Computed values

Crystal, Space group, Method, DOS within ~0.2 eV of EF [states/eV per atom]
MgLu3O, Pm-3m, WC, 0.477